DFT results

- K3Sc3CrTe8 (R-3m): r2SCAN+rVV10 mean Bader charge (K) 0.79 e, mean Bader charge (Sc) 1.69 e, mean Bader charge (Cr) 1.05 e, mean Bader charge (Te) -1.06 e
- TiSe5 (Cmcm): r2SCAN+rVV10 mean Bader charge (Ti) 1.65 e, mean Bader charge (Se) -0.33 e
- K2Cd3Ge2S8 (C2): r2SCAN+rVV10 mean Bader charge (K) 0.82 e, mean Bader charge (Cd) 0.93 e, mean Bader charge (Ge) 1.45 e, mean Bader charge (S) -0.92 e
- LiCaIrH6 (F-43m): DFT (r2SCAN) mean Bader charge (Li) 0.91 e, mean Bader charge (Ca) 1.52 e, mean Bader charge (Ir) -0.13 e, mean Bader charge (H) -0.38 e
- CaAg2SiS4 (I222): DFT (r2SCAN) mean Bader charge (Ag) 0.41 e, mean Bader charge (Ca) 1.59 e, mean Bader charge (Si) 2.69 e, mean Bader charge (S) -1.27 e
- La2MoN3 (Immm): DFT (r2SCAN) mean Bader charge (La) 1.79 e, mean Bader charge (Mo) 1.32 e, mean Bader charge (N) -1.63 e
- SrAu2Zn3 (P6/mmm): DFT (r2SCAN) mean Bader charge (Sr) 1.39 e, mean Bader charge (Au) -0.91 e, mean Bader charge (Zn) 0.14 e
- Cs3TlMn2I8 (P-3m1): r2SCAN+U+rVV10 mean Bader charge (Cs) 0.86 e, mean Bader charge (Tl) 0.57 e, mean Bader charge (Mn) 1.16 e, mean Bader charge (I) -0.68 e
- Hf4AsTe5 (C2/m): r2SCAN+rVV10 mean Bader charge (Hf) 1.70 e, mean Bader charge (As) -1.94 e, mean Bader charge (Te) -0.97 e
- Ir4Al (I4/m): DFT (r2SCAN) mean Bader charge (Ir) -0.56 e, mean Bader charge (Al) 2.24 e
- YbOsB2 (Pnma): DFT (r2SCAN) mean Bader charge (Yb) 1.44 e, mean Bader charge (Os) -0.46 e, mean Bader charge (B) -0.49 e
- LiPtF5 (C2/c): DFT (r2SCAN) mean Bader charge (Li) 0.92 e, mean Bader charge (Pt) 2.08 e, mean Bader charge (F) -0.60 e
- RhSn2 (Cmce): DFT (r2SCAN) mean Bader charge (Rh) -0.88 e, mean Bader charge (Sn) 0.44 e
- CsMo6Se7 (R-3): DFT (r2SCAN) mean Bader charge (Cs) 0.84 e, mean Bader charge (Mo) 0.77 e, mean Bader charge (Se) -0.78 e
- Ba2Pd6GeBi (C2/m): DFT (r2SCAN) mean Bader charge (Ba) 1.35 e, mean Bader charge (Pd) -0.47 e, mean Bader charge (Ge) 0.23 e, mean Bader charge (Bi) -0.12 e
- BaSr4Al9 (R-3m): DFT (r2SCAN) mean Bader charge (Ba) 1.14 e, mean Bader charge (Sr) 1.23 e, mean Bader charge (Al) -0.67 e
- KSrMoCl6 (P-31c): r2SCAN+U+rVV10 mean Bader charge (K) 0.87 e, mean Bader charge (Sr) 1.64 e, mean Bader charge (Mo) 1.76 e, mean Bader charge (Cl) -0.71 e
- Sc8Ag (I4/mmm): DFT (r2SCAN) mean Bader charge (Ag) -2.26 e
- Ra2CaNpO6 (C2/m): r2SCAN+U mean Bader charge (Ra) 1.63 e, mean Bader charge (Ca) 1.58 e, mean Bader charge (Np) 2.76 e, mean Bader charge (O) -1.27 e
- CsRbAl2Br8 (R-3): r2SCAN+rVV10 mean Bader charge (Cs) 0.87 e, mean Bader charge (Rb) 0.87 e, mean Bader charge (Al) 2.36 e, mean Bader charge (Br) -0.81 e
- CrAm2O4 (I4/mmm): r2SCAN+U mean Bader charge (Cr) 1.83 e, mean Bader charge (Am) 1.79 e, mean Bader charge (O) -1.35 e
- TlAc3O6 (Cmc2_1): DFT (r2SCAN) mean Bader charge (Tl) 1.36 e, mean Bader charge (Ac) 2.26 e, mean Bader charge (O) -1.36 e
- Ti4RhIr (P4/mmm): DFT (r2SCAN) mean Bader charge (Ti) 0.93 e, mean Bader charge (Rh) -1.61 e, mean Bader charge (Ir) -1.81 e
- Na2Cu2HfSe4 (C2/m): DFT (r2SCAN) mean Bader charge (Na) 0.87 e, mean Bader charge (Cu) 0.33 e, mean Bader charge (Hf) 2.09 e, mean Bader charge (Se) -1.12 e